Calculated properties

We ran PBEsol on the (110) face of TiVGe4 (F222, orthorhombic) (4.2-Å-thick slab) and found that its surface formation energy is 1.22 J m⁻².